compound  space group  functional  remark  ESW width vs Li [V]
Cs2LiCl3  No. 62  r²SCAN0  the crystal is unstable  4.13
ordered Rb0.5Li0.5Cl  No. 152  PBE0  -  3.91